Simulation summary

When 4H-SiC (P63mc) with P on 2.78% of the C sites (1.3×10²¹ cm⁻³) (periodic array of neutral dopants, site beside 4 Si (hexagonal), at the undoped r2SCAN lattice, site symmetry 3m, no spin-orbit coupling) is calculated with HSE06 on r2SCAN geometries (remark: not checked against measurements; another form is close in energy, and other methods may prefer it), the shift of the valence band edge on doping (aligned at the host's cores) is 0.014 eV, the spectral weight kept by the valence band edge is 96 %, the share of the valence band edge on P is 5.5 %, the shift of the conduction band edge on doping (aligned at the host's cores) is -0.164 eV, the spectral weight kept by the conduction band edge is 98 % and the share of the conduction band edge on P is 2.8 %. When diffusion of the P_Si-v_Si complex in C54 titanium disilicide (path: the lowest for long-range travel along one line) is calculated with PBEsol (remark: a rival form or path lies close; not checked against measurements), the lowest principal value of the saddle's elastic dipole less the ground state's orientation average (positive if it expands the crystal) is -3.0 eV, the middle principal value of the saddle's elastic dipole less the ground state's orientation average (positive if it expands the crystal) is 2.1 eV and the highest principal value of the saddle's elastic dipole less the ground state's orientation average (positive if it expands the crystal) is 5.8 eV. We ran binary-encounter-Bethe (BEB) theory on Hartree-Fock orbitals with an ωB97M-V threshold on gaseous AlH2(NiPr2) (name: (diisopropylamido)dihydridoaluminium) (remark: not checked against measurements) and found that its total electron-impact ionization cross section at 10 eV is 0.339 Å², its total electron-impact ionization cross section at 12 eV is 0.793 Å², its total electron-impact ionization cross section at 15 eV is 2.58 Å², its total electron-impact ionization cross section at 20 eV is 7.46 Å², its total electron-impact ionization cross section at 30 eV is 14.6 Å² and its total electron-impact ionization cross section at 50 eV is 20.4 Å². We ran PBE0-D3(BJ)/SMD//B3LYP-D4 on Si-O bond breaking (Ti silicate cluster: Si(OH)₃-OTi(OH)₃, etchant: H₃PO₄, solvent: water) (3 additional explicit water molecules, 1 M etchant, associative mechanism) (remark: this method missed its lab check; includes the metal's uptake of water; the metal may hold too few waters; forms with a further bridge, which can be much lower, were left out) and found that its Gibbs energy of the product complex relative to the separated reactants (25 °C) is 12.6 kJ/mol. When a single tungsten atom on the clean, distorted (100) face of cubic TaN (no chemical reaction with the support) is calculated with r2SCAN+rVV10 (remark: this method missed its lab check; rests on an intact structure that is metastable against reacting with the surface; the slab's magnetism may be an artefact; a soft, vacancy-free slab, unlike the real crystal), the binding energy against the free atom (positive if bound) is 4.20 eV. We ran r2SCAN+rVV10 on a freestanding (001)-oriented ZrO₂ thin film 6 cation layers thick, cut from the ferroelectric orthorhombic Pca2_1 phase (polar axis c, with 2 × (OH⁻ added on the positive face and H⁺ added on the negative face) per 27 Å² cell, faces named by its polarization as cut) (remark: not checked against measurements; the film left that phase as it relaxed, and what it became depends on the search) and found that its mean bond length of O bound to 2 cations (at the polarization's negative face) is 2.00 Å, its mean Bader charge of O bound to 2 cations (at the polarization's negative face) is -1.24 e, its mean bond length of O bound to 3 cations (at the polarization's negative face) is 2.13 Å, its mean Bader charge of O bound to 3 cations (at the polarization's negative face) is -1.33 e, its mean bond length of OH bound to 2 cations (at the polarization's negative face) is 2.18 Å and its mean Bader charge of OH bound to 2 cations (at the polarization's negative face) is -0.69 e. When *(CH₃)₂NNH₂ + *O → *CH₃N(CH₂)NH₂ + *OH on W(110) is calculated with optB88-vdW//rev-vdW-DF2 (remark: not checked against measurements), the reaction energy (each species adsorbed separately) is 0.52 eV. When the gas-phase reaction In(CF3)3 → In(CF3)2 + CF3 is calculated with a collision-limit estimate on ωB97M-V//PBE0-D3(BJ) (remark: not checked against measurements), the log10 of an upper bound on the high-pressure rate constant in s⁻¹ (200 °C) is -8.5, the log10 of an upper bound on the high-pressure rate constant in s⁻¹ (300 °C) is -3.8 and the log10 of an upper bound on the high-pressure rate constant in s⁻¹ (400 °C) is -0.4. When Cu segregated at the Σ3 (111)[11̄0] symmetric tilt grain boundary in fcc Rh (0.75 nm² per solute atom) is calculated with r2SCAN (remark: this method missed its lab check), the segregation energy from a substitutional site in bulk Rh (negative if bound) (most stable site) is -0.11 eV. When H in an interstitial position in 4H-carborundum (N↑ − N↓ equivalent to 1 μB at q = 0 and 0 μB at q = -1, higher-lying local minimum at q = -1) is calculated with HSE06 (remark: one charge is never the lowest (negative U); such values missed their lab check), the relaxation energy (charge 0, from the geometry of charge -1) is 0.64 eV, the Huang Rhys factor (charge 0, from the geometry of charge -1) is 9.5, the effective phonon energy (charge 0, along the 0/-1 configuration coordinate) is 63 meV, the relaxation energy (charge -1, from the geometry of charge 0) is 0.72 eV, the Huang Rhys factor (charge -1, from the geometry of charge 0) is 9.7 and the effective phonon energy (charge -1, along the 0/-1 configuration coordinate) is 70 meV. We ran r2SCAN molecular dynamics on the recoil ejection of SiH2 from the surface of H/Si(100) at a coverage of 10.2 nm⁻² (substrate initially bare with p(2×2) buckled dimers) (single trajectory, recoil energy 6.548 eV, whole SiH₂ group kicked along the outward surface normal, 2 Si–Si bonds to the surface, group's Si atom 1.27 Å below the topmost atom, 1.18 nm² cell, 0 K) and found that its largest displacement in the slab (as the SiH2 comes clear) is 0.75 Å. When a freestanding (101)-oriented HfO₂ thin film 8 cation layers thick, cut from the ferroelectric orthorhombic Pca2_1 phase (36 Å² surface cell with 3 O chemisorbed on each side in a peroxide configuration, polar along [001]) is calculated with r2SCAN+rVV10 (remark: not checked against measurements; includes the effect of the field from its faces' net charge; it may have no barrier to the lower form; only metastable), the excess energy per surface area (mean of both faces, relative to the crystal and free O2 at 0 K) is 2.663 J/m², the energy relative to the bulk monoclinic (P21/c) phase and free O2 at 0 K is 801.0 meV per cation, the energy change from the bare film (per O added as a peroxide, taking up O2, negative if favorable) is 0.222 eV and the energy above the lowest structure found for this film is 10 meV per cation. When Cl_O in amorphous In-Ga-Zn-O (In:Ga:Zn = 2:1:2) (where the host O had bonds of 1.80 Å to Ga, 1.96 Å to Zn and 2.10 Å to In) is calculated with HISS (remark: a learned potential made the glass; not checked against measurements; one site in one model), the transition level below conduction band (+1/-1) is -1.66 eV. When gas-phase elimination of atomic fluorine from SbOF₃⁺ yielding SbOF₂⁺ is calculated with ωB97M-V//ωB97X-D3(BJ) (remark: not checked against measurements; unsure, as CCSD(T) disagrees; a ground state's spin is unsure), the dissociation energy at 0 K is 3.14 eV. We ran detailed balance with unit sticking on RPBE//rev-vdW-DF2 on Al(C2H5)Cl2 adsorbed on Al-terminated γ-TiAl(110) (remark: the same calculation in rev-vdW-DF2 missed its lab check on binding energies) and found that its log10 of the desorption rate constant in s⁻¹ (200 °C) is 7.9, its log10 of the desorption rate constant in s⁻¹ (300 °C) is 9.5 and its log10 of the desorption rate constant in s⁻¹ (400 °C) is 10.6. We ran rev-vdW-DF2//r2SCAN+rVV10 on the reaction Al* + F* + HCOOH(g) → Al(HCOO)* + HF(g) at a top Al atom (originally bonded to 5 F) on α-AlF₃(011̄2) at its fivefold-coordinated site (A = 1.92 nm² per surface cell) (remark: not checked against measurements) and found that its reaction energy of the ligand's uptake is -0.97 eV. We ran r2SCAN+rVV10 on the reaction Si-C + H2O → Si-OH + H-C of one molecule with one Si-C bond in non-crystalline SiCN hydrogenated to 21 at.% H (cell formula Si₄₆N₃₂C₂₆H₂₈) (at one 1.92 Å bond picked for a low transition state, with the attacked Si bonded to 1 H, 1 N and 2 C, and the leaving C to 1 H and 3 Si at angles of 97°, 112° and 133° to the bond) (remark: the glass is a bond-switching model; this glass's gap and easiest reactions may be those of defects) and found that its computed gap of the cell at Γ (before the molecule comes) is 3.15 eV, its computed gap of the cell at Γ (with the molecule beside it, before it reacts) is 3.14 eV, its computed gap of the cell at Γ (at the transition state) is 2.72 eV and its computed gap of the cell at Γ (in the product) is 2.95 eV. We ran r2SCAN+rVV10 on B3 (zinc blende) Al₀.₆₇Sc₀.₃₃N substitutionally doped with 8.33 cation% Ca and 8.33 anion% O (zero external stress, random alloy modelled by one Al₂₈Sc₁₆Ca₄N₄₄O₄ SQS) and found that its effective coordination number of Al is 4.0, its mean bond length of Al is 1.913 Å, its effective coordination number of Sc is 4.0, its mean bond length of Sc is 2.073 Å, its effective coordination number of Ca is 4.0 and its mean bond length of Ca is 2.242 Å. When a near-interface N DB (backed by 2 Si) in the SiO₂/Si₃N₄ stack (a-Si₃N₄ side of interface 1, d = 4.4 Å) is calculated with r2SCAN (remark: one site in one model; one charge is only metastable; the glass itself may hold the carrier; the same calculation in HSE06 missed its lab check), the transition level above valence band of amorphous Si3N4 (+1/0) is -0.25 eV. We ran LAK on r2SCAN geometries on Hf-doped InGaZnO₄ (R3m, 6.25% of Zn sites, 7.7×10²⁰ cm⁻³) (crystalline, separate Ga and Zn layers, periodic dopants (q = 0), undoped r2SCAN cell, w/o SOC) (remark: not checked against measurements) and found that its band velocity relative to the undoped band's (corrected for the array's band folding, at the Fermi surface) is 1, its spectral weight kept by the unfolded band (at the Fermi surface) is 99 %, its share of the band on Hf (at the Fermi surface) is 0.5 % and its share of the band on the replaced atom before doping (at the Fermi surface) is 0.5 %. When P substituting for Si in quartz (silicon(IV) oxide) (P3₂21, No. 154) (N↑ − N↓ equivalent to 1 μB at q = 0 and 0 μB at q = -1, higher-lying local minimum at q = 0) is calculated with r2SCAN + one-dimensional multiphonon theory with HSE06 coupling (remark: one charge is never the lowest (negative U); one vibration describes it poorly; other routes probably dominate; depends on where the coupling is taken; such values missed their lab check badly, and real capture can be far faster), the direct multiphonon capture cross-section at 300 K (hole capture at charge -1) is 6.1e-17 cm². When the gas-phase reaction SiH3Br → SiHBr + H2 is calculated with optB88-vdW//PBE0-D3(BJ) (remark: not checked against measurements), the reaction enthalpy at 298 K is 173.3 kJ/mol. When gaseous Si(NMe2)2(NEtMe)⁻ (singlet, anion of: bis(dimethylamido)(ethylmethylamido)silicon) is calculated with ωB97X-D3(BJ), the shortest Si-N distance (center to ligand) is 1.817 Å, the longest Si-N distance (center to ligand) is 1.841 Å, the smallest N-Si-N angle is 96 degrees and the largest N-Si-N angle is 106 degrees. We ran r2SCAN on phosphorus on the indium site near the Al₂O₃/InP(001) interface (In-terminated InP) (0.9 Å into the InP from interface 1, the upper cation-terminated (001) face of InP against Al2O3, at a site bonded to 3 O + 2 P) (remark: one site in one model; shallow levels aren't counted) and found that its stable charge across the gap of InP is 0.00 e. We ran LAK ΔSCF on r2SCAN geometries on an O atom (neighbours Zn at 1.92 Å (which has 3 O), Zn at 1.98 Å (4 O), In at 2.15 Å (6 O); 2.23 Å from the defect) at an O vacancy holding one H (charge -1; as H on metal; the missing O was bonded to 1 In and 3 Zn; nearest metals Zn at 1.5 Å, Zn at 1.7 Å, Zn at 1.8 Å, Zn at 2.6 Å and Zn at 2.9 Å) in amorphous oxide of In and Zn in the atomic ratio 1:3 (remark: not checked against measurements; a learned potential made the glass; metals trap two of the electrons, and in HSE06 such forms are almost never as stable as charge +1; without the cell's charged background, about 0.2 eV higher per unit of positive charge) and found that its core-level O 1s binding-energy shift (relative to its element's mean in the defect-free film) is -0.74 eV. We ran HSE06 ΔSCF on r2SCAN geometries on an O atom (neighbours Ga at 1.86 Å (which has 4 O), Ga at 1.88 Å (5 O), Ga at 2.10 Å (5 O)) in amorphous In-Ga oxide (In:Ga = 1:5) (defect-free, quenched sample 2) (remark: not checked against measurements; a learned potential made the glass) and found that its core-level O 1s binding-energy shift (relative to its element's mean in the defect-free film) is -0.19 eV. We ran transition-state theory on optB88-vdW//r2SCAN+rVV10 on the reaction C5H7O2* + H2O → Hacac + OH* at a full inhibitor layer of acetylacetone (enol) (bound by Hacac + OH* → C5H7O2* + H2O; 2.8 per nm²) on native cobalt oxide, modelled as wurtzite CoO(0001) with 5.7 bridging OH/nm² (in-plane cell area 1.40 nm², pressure of the gas 10 Pa) (remark: r2SCAN+rVV10 missed its lab check on layers' densities and losses; a higher saddle may lie on the way; a lower path may exist; the saddle may be that of another motion; this method nearly closes the oxide's gap) and found that its log10 of the reverse rate constant in s⁻¹ (250 °C) is 12.7 and its log10 of the reaction probability per collision (250 °C) is -9.2. When gaseous W(CO)2⁺ (quartet, cation of: dicarbonyltungsten) is calculated with PBE0-D3(BJ)//ωB97X-D3(BJ) (remark: the doublet is spin-contaminated, so the true gap may differ much; a ground state's spin is unsure), the electronic energy of the doublet relative to the quartet is 0.60 eV. We ran rev-vdW-DF2 on Cl in place of one Si atom 4.2 Å below the Ru/Si-terminated CsCl-type RuSi(110) surface (remark: this method missed its lab check on pure metals) and found that its substitution energy (Cl taken from gaseous HCl minus ½ H2, Si returned to solid Si) is 4.65 eV. We ran r2SCAN+rVV10 on BuSH adsorbed on Ru(0001), with a quarter layer of O in hcp hollows (2×2) (not dissociated, surface concentration 0.99E14 cm-2) (remark: not checked against measurements) and found that its adsorption energy (negative if bound) is -1.92 eV. When one H sitting in an O vacancy of amorphous Ga-Zn oxide having Ga:Zn = 5:1 (defect charge +1, H bridging two Ga at 1.64 and 1.94 Å, H to nearest O 2.60 Å) is calculated with r2SCAN (remark: a learned potential made the glass; this method's wavenumbers just missed their lab check), the highest harmonic wavenumber of H is 1577 cm-1 and the Bader charge of H is -0.45 e. We ran HSE06 on the Si_In-H complex near the amorphous Al₂O₃/bixbyite In₂O₃(001) interface (distance to interface 1: 3.7 Å, bixbyite In₂O₃ side) (remark: one site in one model; not checked against measurements) and found that its binding energy (positive if bound) relative to a free H atom (Fermi level at the VBM of bixbyite In2O3) is 5.34 eV, its binding energy (positive if bound) relative to a free H atom (Fermi level at mid-gap of bixbyite In2O3) is 4.04 eV and its binding energy (positive if bound) relative to a free H atom (Fermi level at the CBM of bixbyite In2O3) is 2.74 eV.